The recoil ejection of N from the surface of AlN(0001) at an F coverage of 3/4 relative to the outermost Al atoms (kick along the outward normal to the N atom, which has 4 N-Al bonds to the surface and lies 2.23 Å below the highest atom, 1.00 nm² cell at 0 K) was studied in r2SCAN meta-GGA (remark: not checked against measurements), where its unrelaxed binding energy of N (cost of removal as a neutral atom, all atoms fixed) equals 11.10 eV.

A Zn atom (with a share of the trapped electrons; neighbours O at 1.94, 1.99 and 2.09 Å; nearest metal Ga at 2.45 Å; 1.84 Å from the defect) at an O vacancy (charge 0; the missing O was bonded to 1 In, 1 Ga and 1 Zn; nearest metals Ga at 1.7 Å, Zn at 1.8 Å, Zn at 2.6 Å, In at 2.9 Å and Ga at 3.7 Å) in amorphous mixed oxide of indium, gallium and zinc in the atomic proportions 2:1:2 was studied in LAK ΔSCF on r2SCAN geometries (remark: not checked against measurements; a learned potential made the glass), where its core-electron binding energy shift ΔCEBE of Zn 2p from the Zn mean in the defect-free film equals -0.36 eV.